harmonic transition-state theory on r2SCAN+rVV10//rev-vdW-DF2 predicts that the reaction Hdmpd* → dmpd* + H* on Ru(10-15) (Hdmpd: 2,4-dimethyl-1,3-pentadiene, dmpd: 2,4-dimethylpentadienyl) (remark: the same calculation in rev-vdW-DF2 missed its lab check on barriers) has a base-10 logarithm of the forward reaction rate constant in s⁻¹ at 200 °C of 12.2, a base-10 logarithm of the forward reaction rate constant in s⁻¹ at 300 °C of 12.3, a base-10 logarithm of the forward reaction rate constant in s⁻¹ at 400 °C of 12.3, a log10 of the reverse rate constant in s⁻¹ at 300 °C, per site at unit coverages of 4.9 and a log10 of the reaction probability per incident gas molecule at 300 °C of 0.0.